First-principles data

At the HSE06 level, pyrochlore Lu2Mn2O7 shows a calculated bandgap energy of 2.8 eV.